Calculated properties

Rb3LiTl2I6 (space group C2/m) by r²SCAN+rVV10 -> band centre from the valence band top (filled shells, I 5p) -1.20 eV
In3CrS6 (space group R3) by r²SCAN -> band centre from the valence band top (filled shells, S 3p) -2.22 eV
CuInS2 (space group Pnma) by r²SCAN -> band centre from the valence band top (filled shells, S 3p) -3.26 eV
rubidium germanium triiodide (space group Pna2₁, no. 33) by r²SCAN+rVV10 -> band centre from the valence band top (filled shells, I 5p) -2.20 eV
Tl2Sc2NpS6 (space group C2/m) by r²SCAN+rVV10 -> band centre from the valence band top (filled shells, Np 5f) -0.59 eV, electrons per atom (filled shells, S 3p) 4.6, band centre from the valence band top (filled shells, S 3p) -2.19 eV
Rb2AsHCl6 (space group Cm) by r²SCAN+rVV10 -> band centre from the valence band top (filled shells, H 1s) -5.80 eV, electrons per atom (filled shells, Cl 3p) 5.5, band centre from the valence band top (filled shells, Cl 3p) -2.09 eV
Tl2Nb3Cl9 (space group C2/m) by r²SCAN+rVV10 -> band centre from the valence band top (filled shells, Cl 3p) -4.40 eV
RbTlCuBr₄ (space group P2₁, no. 4) by r²SCAN+U+rVV10 -> band centre from the valence band top (filled shells, Cu 3d) -3.20 eV, electrons per atom (filled shells, Br 4p) 5.5, band centre from the valence band top (filled shells, Br 4p) -1.59 eV
LaAgBr4 (space group C2/m) by r²SCAN+rVV10 -> band centre from the valence band top (filled shells, Br 4p) -2.43 eV
RbCuHfTe₂Se (space group Cmcm, no. 63) by r²SCAN+rVV10 -> band centre from the valence band top (filled shells, Te 5s) -11.46 eV, electrons per atom (filled shells, Te 5p) 4.7, band centre from the valence band top (filled shells, Te 5p) -2.95 eV, electrons per atom (filled shells, Se 4p) 4.8, band centre from the valence band top (filled shells, Se 4p) -3.74 eV
BaLa₂In₂Se₇ (space group Pbam, no. 55) by r²SCAN+rVV10 -> band centre from the valence band top (filled shells, In 5s) -6.03 eV, electrons per atom (filled shells, In 5p) 1.7, electrons per atom (filled shells, Se 4p) 4.7, band centre from the valence band top (filled shells, Se 4p) -2.04 eV
Cs2PbAt2Cl2 (space group I4/mmm) by r²SCAN+rVV10 -> band centre from the valence band top (filled shells, At 6p) -0.86 eV, electrons per atom (filled shells, Cl 3p) 5.6, band centre from the valence band top (filled shells, Cl 3p) -2.86 eV